Simulation summary

We ran PBE0 on NaMgAlF6 (P321, trigonal) and found that its ΔEf is -3.5 eV atom⁻¹.
We ran r²SCAN+rVV10 on NbRu3C (Pm-3m, cubic) and found that its ΔEf is -0.1 eV atom⁻¹.
When AgSbCl6 (R-3, rhombohedral) is calculated with r²SCAN+rVV10, the ΔEf is -0.9 eV atom⁻¹.
When Pa2Sc2ZrPt5 (Cmcm, orthorhombic) (no spin) is calculated with r²SCAN, the ΔEf is -1.2 eV atom⁻¹.